Simulation summary

Compound  Space group  System  Method  Remark  Result
RuNi6Cu  P4/mmm  -  vdW-DF-cx  -  D(E) averaged from about 0.2 eV below to about 0.2 eV above EF 1.605 states/eV per atom; electron spin polarization in an energy window around EF -11.47 %; largest atomic spin magnetic moment 0.241 Bohr magnetons
Nb8Cu  I4/mmm  -  PBEsol  -  D(E) averaged from about 0.2 eV below to about 0.2 eV above EF 1.008 states/eV per atom; Voigt–Reuss–Hill shear modulus 36.45 GPa; Hill Young's modulus EH 102.5 GPa; second-order elastic constant C11 221.7 GPa; second-order elastic constant C12 187.8 GPa; second-order elastic constant C13 141.8 GPa
Ti5Co3  P4/mmm  external pressure of 12 GPa  PBEsol  -  D(E) averaged from about 0.2 eV below to about 0.2 eV above EF 0.854 states/eV per atom; electron spin polarization in an energy window around EF 0.58 %; largest atomic spin magnetic moment 0.261 Bohr magnetons
PtCu3  Pmm2  -1% uniaxial strain parallel to [010]  optB88-vdW  -  D(E) averaged from about 0.2 eV below to about 0.2 eV above EF 0.330 states/eV per atom; Fermi velocity averaged over the Fermi surface 6.454 10⁵ m/s
AlNbCN  C2/m  cell parameters taken from VNbCN  r2SCAN  -  D(E) averaged from about 0.2 eV below to about 0.2 eV above EF 0.239 states/eV per atom
Ru3GaC  Pm-3m  -  HSE06  -  D(E) averaged from about 0.2 eV below to about 0.2 eV above EF 0.455 states/eV per atom; Voigt–Reuss–Hill shear modulus 159.3 GPa; Hill Young's modulus EH 402.7 GPa; second-order elastic constant C11 571.2 GPa; second-order elastic constant C12 140.7 GPa; second-order elastic constant C44 130.0 GPa
Mn3FeAl4  P4/mmm  -4.5% uniaxial strain parallel to [001]  PBEsol+SOC  -  D(E) averaged from about 0.2 eV below to about 0.2 eV above EF 0.893 states/eV per atom; largest atomic spin magnetic moment 2.016 Bohr magnetons; largest magnitude of the atomic orbital moment μL 0.053 Bohr magnetons
RhPt2Cu4Ni  I4/mmm  -  MN15-L  -  D(E) averaged from about 0.2 eV below to about 0.2 eV above EF 1.226 states/eV per atom
Zr6CBi  R-3  -  r2SCAN+SOC  -  D(E) averaged from about 0.2 eV below to about 0.2 eV above EF 0.482 states/eV per atom
Nb4GaC2P  P-6m2  external pressure of 4.5 GPa  r2SCAN  -  D(E) averaged from about 0.2 eV below to about 0.2 eV above EF 0.352 states/eV per atom
NiAg  Pmma  -  r2SCAN  -  D(E) averaged from about 0.2 eV below to about 0.2 eV above EF 0.963 states/eV per atom; Fermi velocity averaged over the Fermi surface 3.109 10⁵ m/s; electron spin polarization in an energy window around EF -65.80 %; largest atomic spin magnetic moment 0.594 Bohr magnetons
Ni4Cu3Zn  I4/mmm  -1.6% isotropic strain within the (100) plane  PBEsol  doubtful: the average over energy may be far from the value at the Fermi level itself, and can even change the other way  D(E) averaged from about 0.2 eV below to about 0.2 eV above EF 1.145 states/eV per atom
Sc3Cu4  I4/mmm  -1.6% isotropic strain within the (001) plane  GAM  -  D(E) averaged from about 0.2 eV below to about 0.2 eV above EF 0.826 states/eV per atom; electron spin polarization in an energy window around EF 13.31 %; largest atomic spin magnetic moment 0.124 Bohr magnetons
MoTiSiC3  P3m1  -  MS-PBEl  -  D(E) averaged from about 0.2 eV below to about 0.2 eV above EF 0.415 states/eV per atom
NiCu2  Cmmm  cell parameters taken from NiAu2  SCAN+rVV10  -  D(E) averaged from about 0.2 eV below to about 0.2 eV above EF 1.126 states/eV per atom
Au4MnSe4  I-42m  -  AM05  -  D(E) averaged from about 0.2 eV below to about 0.2 eV above EF 0.459 states/eV per atom; electron spin polarization in an energy window around EF 40.03 %; largest atomic spin magnetic moment 3.796 Bohr magnetons
AuSe2Br6  P-1  external pressure of 1 GPa  MS-B86bl  -  D(E) averaged from about 0.2 eV below to about 0.2 eV above EF 0.314 states/eV per atom
Nb5W4Co  P4/mmm  -  r2SCAN+rVV10  not the ground state; doubtful  D(E) averaged from about 0.2 eV below to about 0.2 eV above EF 0.710 states/eV per atom
Ag2CuSiO4  I-4  -  SCAN  -  D(E) averaged from about 0.2 eV below to about 0.2 eV above EF 0.575 states/eV per atom; electron spin polarization in an energy window around EF -99.33 %; largest atomic spin magnetic moment 0.579 Bohr magnetons
CoPd5  R32  -  LAK  -  D(E) averaged from about 0.2 eV below to about 0.2 eV above EF 0.964 states/eV per atom; electron spin polarization in an energy window around EF -68.83 %; largest atomic spin magnetic moment 2.411 Bohr magnetons
RuPd3Pt2Si3  Amm2  -  HSE06  -  D(E) averaged from about 0.2 eV below to about 0.2 eV above EF 0.359 states/eV per atom; Voigt–Reuss–Hill shear modulus 57.39 GPa; Hill Young's modulus EH 157.7 GPa; νH 0.374; longitudinal wave velocity of the polycrystalline aggregate 4.946 km/s; transverse sound velocity vt of the polycrystalline aggregate 2.218 km/s
Co5PdNi2  R3m  external pressure of 10 GPa  SOGGA  -  D(E) averaged from about 0.2 eV below to about 0.2 eV above EF 1.165 states/eV per atom; electron spin polarization in an energy window around EF -71.89 %; largest atomic spin magnetic moment 1.702 Bohr magnetons
anti-rutile dititanium nitride  -  -3% uniaxial strain parallel to [001]  WC  -  D(E) averaged from about 0.2 eV below to about 0.2 eV above EF 0.481 states/eV per atom
RhCo3Ag2  Amm2  -  HISS  -  D(E) averaged from about 0.2 eV below to about 0.2 eV above EF 0.287 states/eV per atom; electron spin polarization in an energy window around EF -4.53 %; largest atomic spin magnetic moment 2.392 Bohr magnetons